First-principles data

| compound | space group | system | theory | remark | result | expt. |
|---|---|---|---|---|---|---|
| tetragonal RuCuNi | No. 107 | - | LAK | - | density of states within about 0.2 eV of the Fermi energy 1.132 states/eV per atom; Fermi velocity averaged over the Fermi surface 3.017 10⁵ m/s | - |
| Fe2RuPd | P4/mmm | - | LDA | not the ground state | density of states within about 0.2 eV of the Fermi energy 1.119 states/eV per atom; Fermi velocity averaged over the Fermi surface 2.949 10⁵ m/s; degree of spin polarisation around EF 0.64 %; largest local spin magnetic moment μ_spin 2.341 Bohr magnetons | - |
| trigonal Pt2NiCu3 | No. 164 | (0001) in-plane biaxial strain of +2% | PBEsol | - | density of states within about 0.2 eV of the Fermi energy 0.892 states/eV per atom; degree of spin polarisation around EF -51.82 %; largest local spin magnetic moment μ_spin 0.755 Bohr magnetons | - |
| Hf2MoSnS8 | - | two-dimensional structure | PBEsol | - | density of states within about 0.2 eV of the Fermi energy 0.409 states/eV per atom; degree of spin polarisation around EF 22.18 %; largest local spin magnetic moment μ_spin 0.358 Bohr magnetons | - |
| tetragonal ordered CoGe0.5Si0.5 | No. 123 | - | SCAN | - | density of states within about 0.2 eV of the Fermi energy 0.349 states/eV per atom; Fermi velocity averaged over the Fermi surface 5.066 10⁵ m/s; degree of spin polarisation around EF -18.27 %; largest local spin magnetic moment μ_spin 0.804 Bohr magnetons | - |
| HfTi3Si4 | Pm | +0.75% biaxial strain in the (001) plane | PBE | - | density of states within about 0.2 eV of the Fermi energy 0.305 states/eV per atom; E_strained − E_unstrained 1.331 meV per atom; average in-plane stress (tensile positive) 2.025 GPa | - |
| orthorhombic TiHf2Si6 | No. 21 | keeping the TiTa2Si6 lattice | PBEsol | - | density of states within about 0.2 eV of the Fermi energy 0.365 states/eV per atom | - |
| tetragonal Sr2FeSnO6 | No. 123 | - | LDA | doubtful | density of states within about 0.2 eV of the Fermi energy 0.125 states/eV per atom; degree of spin polarisation around EF -21.63 % | - |
| tetragonal NaVO2S | No. 123 | - | r2SCAN | doubtful | density of states within about 0.2 eV of the Fermi energy 0.068 states/eV per atom | - |
| purple plague (AuAl2) | Fm-3m | - | rSCAN | - | density of states within about 0.2 eV of the Fermi energy 0.291 states/eV per atom; Fermi velocity averaged over the Fermi surface 11.34 10⁵ m/s | - |
| cubic AlSn | No. 221 | - | r2SCAN | - | density of states within about 0.2 eV of the Fermi energy 0.492 states/eV per atom | - |
| tetragonal V2O5 | No. 139 | P = 1.5 GPa | r2SCAN | - | density of states within about 0.2 eV of the Fermi energy 0.257 states/eV per atom | - |
| cubic Fe | No. 229 | (001) in-plane biaxial strain of +0.8% | PBE | - | density of states within about 0.2 eV of the Fermi energy 0.879 states/eV per atom; Fermi velocity averaged over the Fermi surface 4.426 10⁵ m/s; degree of spin polarisation around EF 45.72 %; largest local spin magnetic moment μ_spin 2.092 Bohr magnetons | unstrained Fe (bcc, Im-3m): ordered moment = 2.2 μB (for Fe, 0 K, neutron diffraction) |
| NbTi2Ni2Si3 | Pm | - | PBEsol | - | density of states within about 0.2 eV of the Fermi energy 0.857 states/eV per atom | - |
| rhombohedral MnCoNi6 | No. 166 | - | PBE | - | density of states within about 0.2 eV of the Fermi energy 1.294 states/eV per atom; degree of spin polarisation around EF -39.27 %; largest local spin magnetic moment μ_spin 3.163 Bohr magnetons | - |
| hexagonal InY6Li | No. 187 | - | vdW-DF2 | - | density of states within about 0.2 eV of the Fermi energy 1.561 states/eV per atom; isotropic shear modulus μ (Hill approximation) 17.59 GPa; polycrystalline Young's modulus (Hill) 45.77 GPa; elastic modulus C11 62.81 GPa; elastic modulus C12 31.99 GPa; elastic modulus C13 22.99 GPa | - |
| orthorhombic Si2CGe | No. 31 | +1.5% biaxial (001) strain at constant perpendicular cell length | PBE | - | density of states within about 0.2 eV of the Fermi energy 0.116 states/eV per atom | - |
| tetragonal HfZrCrN3 | No. 107 | keeping the HfZrTiN3 lattice | r2SCAN | - | density of states within about 0.2 eV of the Fermi energy 0.269 states/eV per atom; degree of spin polarisation around EF 11.01 %; largest local spin magnetic moment μ_spin 3.066 Bohr magnetons | - |
| tetragonal ordered Ca0.5Sr0.5NbO3 | No. 123 | - | PBE | doubtful | density of states within about 0.2 eV of the Fermi energy 0.255 states/eV per atom | - |
| rhombohedral HfVCN | No. 160 | - | LAK | - | density of states within about 0.2 eV of the Fermi energy 0.406 states/eV per atom; Fermi velocity averaged over the Fermi surface 4.342 10⁵ m/s | - |
| Zr3TiC4 | Pm-3m | - | PBEsol | - | density of states within about 0.2 eV of the Fermi energy 0.143 states/eV per atom | - |
| rhombohedral Li2OsFeN6 | No. 148 | P = 8 GPa | r2SCAN+rVV10 | - | density of states within about 0.2 eV of the Fermi energy 0.596 states/eV per atom; largest local spin magnetic moment μ_spin 0.008 Bohr magnetons | - |
| tetragonal CaZnSn2 | No. 123 | - | LAK | - | density of states within about 0.2 eV of the Fermi energy 0.445 states/eV per atom | - |
| TaWS2Se2 | P3m1 | +2.4% biaxial strain in the (0001) plane, other dimensions held | PBE+D3(BJ) | - | density of states within about 0.2 eV of the Fermi energy 0.433 states/eV per atom; E_strained − E_unstrained 16.52 meV per atom; average in-plane stress (tensile positive) 5.522 GPa | - |
| Cu | Fm-3m | - | PBE+SOC | - | density of states within about 0.2 eV of the Fermi energy 0.301 states/eV per atom; Fermi velocity averaged over the Fermi surface 10.93 10⁵ m/s | - |
| hexagonal RhCuAl6 | No. 187 | P = 2.5 GPa | WC | - | density of states within about 0.2 eV of the Fermi energy 0.344 states/eV per atom | - |
| hexagonal AgCuAl2 | No. 187 | (10-10) in-plane biaxial strain of +2% | r2SCAN+rVV10 | - | density of states within about 0.2 eV of the Fermi energy 0.227 states/eV per atom; E_strained − E_unstrained 7.986 meV per atom; average in-plane stress (tensile positive) 4.180 GPa | - |
| TiZr2NbSi4 | Pmmm | -2.4% biaxial strain in the (001) plane | PBEsol | - | density of states within about 0.2 eV of the Fermi energy 0.465 states/eV per atom; E_strained − E_unstrained 9.900 meV per atom; average in-plane stress (tensile positive) -3.920 GPa | - |
| CdI2-type NiTe2 | - | - | r2SCAN+rVV10 | - | density of states within about 0.2 eV of the Fermi energy 0.506 states/eV per atom; Fermi velocity averaged over the Fermi surface 5.868 10⁵ m/s | - |
| hexagonal MnCo | No. 187 | - | LDA (VWN) | - | density of states within about 0.2 eV of the Fermi energy 1.302 states/eV per atom; Fermi velocity averaged over the Fermi surface 3.193 10⁵ m/s | - |
| GePbC2 | P3m1 | - | PBEsol | - | density of states within about 0.2 eV of the Fermi energy 0.266 states/eV per atom; Fermi velocity averaged over the Fermi surface 5.345 10⁵ m/s | - |
| Si5C4Ge | P3m1 | - | GFN1-xTB (tight binding) | - | density of states within about 0.2 eV of the Fermi energy 0.188 states/eV per atom | - |